Task: estimate the r2SCAN+U result for monoclinic Ni3Cu2Na3O10 [C2/m, monoclinic].
Answer: volume 11.2 Å³ per atom